Task: estimate the PBE+U result for Ba2La2V4O11 (Cmmm).
Answer: formation energy per atom -3.02 eV atom⁻¹

Q: What does DFT-PBEsol give for ordered NaO3I0.5Br0.5 (Cm)?
A: The crystallographic density Dx is 2.757 g/cm³, the ⟨dNN⟩ is 1.845 Å, the unit-cell parameter a is 6.271 Å, the cell parameter along the b axis is 6.059 Å, the c is 11.15 Å and the angle β between the conventional lattice vectors a and c is 97.47 degrees.

Q: What does MACE-MPA-0 (machine-learned potential) give for Zr2PbBaO6 (Pmm2) (remark: without LO-TO splitting)?
A: The top zone-centre optical mode is 690 cm^-1.

Q: What does DFT-PBEsol give for ZnZrP (P-62m) (+2.4% strain applied along the [0001] axis)?
A: The density of electronic states g(E) within roughly 0.2 eV on either side of the Fermi level is 0.542 states/eV per atom, the E(ε) − E(0) is 3.760 meV atom⁻¹ and the uniaxial stress (tension positive) is 2.831 GPa.